Q: What does optB86b-vdW give for β-gallium monosulfide (No. 194)?
A: The barrier to sliding is 1.28 meV/Å² and the barrier to sliding, at the harder gap if there are two is 1.28 meV/Å².

Task: estimate the r²SCAN+rVV10 result for the Ba2PtSb2(112) surface (No. 12).
Answer: surface energy 0.6 J/m2

Q: What does r²SCAN give for Ca6Co6IBr2 (No. 187)?
A: The shear modulus is 25 GPa and the Young's modulus is 65 GPa.

Q: What does r²SCAN give for the Ba3Sn2(111) surface (No. 127)?
A: The surface energy is 0.5 J/m2.

Task: estimate the DD-r²SCANH with spin-orbit coupling result for CuC3H6S3I (No. 2).
Answer: calculated band gap 3.0 eV

Q: What does HSE06+D3 give for (NH4)8Ge(TeBr6)3Br6 (Pm-3m)?
A: The formation energy is -0.6 eV/atom.

Q: What does r²SCAN give for Ta2NbRh3 (No. 51)?
A: The calculated band gap is 0.0 eV.

Q: What does r²SCAN give for the Fe2CoB2(041) surface (No. 65)?
A: The work function is 4.8 eV.

Q: What does r²SCAN give for MgZr2O5 (No. 63)?
A: The volume is 13 Å³/atom.

Q: What does r²SCAN+rVV10 give for the (0001) surface of 1T-HfS2 (P-3m1)?
A: The semilocal electron affinity is 5.20 eV and the semilocal ionisation energy is 6.44 eV.

Task: estimate the r²SCAN result for Ni4Pb3Sn (No. 59).
Answer: formation energy 0.0 eV/atom

Task: estimate the r²SCAN result for the calcium metavanadate(310) surface (No. 60).
Answer: surface energy 0.6 J/m2